1. GeSi:Ga (15% Si, N_Ga = 10^19.85 cm⁻³, T$_{growth}$ = 900 °C): HSE (25% exact exchange in Si, 33% in Ge) defect energies with mass action log10 of the hole concentration in cm⁻³ 19.85, supersaturation expressed as a chemical potential difference -0.488 eV
2. Al2 Li1 Na1 Pt2 [P$\bar{3}$m1]: r²SCAN+rVV10 computed band gap E$_g$ 0.00 eV
3. C4 Hf3 W1(021) surface [Cmmm]: RPBE RPBE adsorption energy of H 0.11 eV, RPBE adsorption energy of N 0.01 eV, RPBE adsorption energy of H relative to that of N 0.09 eV
4. Ru Σ7(21-30) with B and Zr: PBE E$_{GB}$ -0.225 J/m^2, embrittling energy 0.108 eV per solute, grain boundary excess volume per unit area 1.00 Å